DFT results

Formula & Space group & Method & Heat of formation [eV atom⁻¹] \\
\hline
monoclinic Ga$_2$Al$_{10}$AsP$_7$Sb$_4$ & #8 & SevenNet-0 (machine-learned potential) & -0.39 \\